Formula & Space group & System & Theory & Remark & Calculated bandgap [eV] \\
\hline
BiMg$_{8}$ & No. 139 & (100) slab, 14.6 Å film & WC & - & 0.00 \\
CrMoP$_{4}$ & No. 8 & - & HSEsol & - & 0.00 \\
FePd2Ni5 & I4/mmm & (100) surface, 3.6 Å film & HSE12s & - & 0.00 \\
Ag$_{4}$Pd$_{3}$ & No. 71 & (010) slab, 9.9 Å film & HSE06 & - & 0.00 \\
PbSnTe2 & R-3m & - & LDA & - & 0.31 \\
Cu$_{5}$Mo & No. 155 & - & HSE06 & - & 0.00 \\
silver tetracyanoborate (AgBC$_{4}$N$_{4}$) & No. 215 & - & WC & - & 4.38 \\
ZnKSb & No. 194 & (11-20) slab, 6.7 Å film & PBEsol & - & 0.80 \\
Co8Au & I4/mmm & (001) surface, 7.1 Å film & HSE06 & - & 0.00 \\
Pt$_{2}$Hf$_{3}$Mg & No. 26 & - & r2SCAN & - & 0.00 \\
Zr$_{2}$Y$_{3}$CaN$_{6}$ & No. 12 & (100) slab, 7.1 Å film & r2SCAN & - & 0.00 \\
HfPdCu & I4mm & (110) surface, 11.9 Å film & HSE06 & - & 0.00 \\
Al$_{2}$Ca$_{3}$Ge$_{4}$ & No. 12 & (110) slab, 7.7 Å film & HSE06 & - & 0.00 \\
SnZr$_{4}$PN$_{2}$ & No. 187 & (11-20) slab, 6.7 Å film & PBEsol & - & 0.00 \\
TiV5 & Cmmm & (100) surface, 8.6 Å film & HSE06 & - & 0.00 \\
ScPdIn2 & - & (001) film, about 11 Å thick (on the ordered crystal's own axes) & HSE06 & - & 0.00 \\
CuPt & No. 141 & (001) slab, 15.2 Å film & HSE06 & - & 0.00 \\
TiNb2Mn3 & P4/mmm & (110) surface, 8.5 Å film & r2SCAN & doubtful & 0.00 \\
Al$_{2}$Co$_{3}$Mo & No. 123 & (101) slab, 13.1 Å film & r2SCAN & - & 0.00 \\
Ni$_{2}$SeS$_{3}$ & No. 164 & two-dimensional (2D) nanosheet, 1 layer & HISS & - & 0.94 \\
CoPSe & P213 & (001) surface, 8.3 Å film & HSEsol & - & 0.94 \\
Al2Ge2O7 & C2/c & (001) surface, 4.6 Å film & HSE06@PBE & - & 5.15 \\
Sn$_{4}$CuAuPd$_{2}$ & - & (10-10) slab, about 11 Å thick, with Pb for the outermost Sn & HISS+SOC & - & 0.00 \\
NbHfSeSTe$_{2}$ & No. 1 & - & HSE06+D3(BJ) & - & 0.00 \\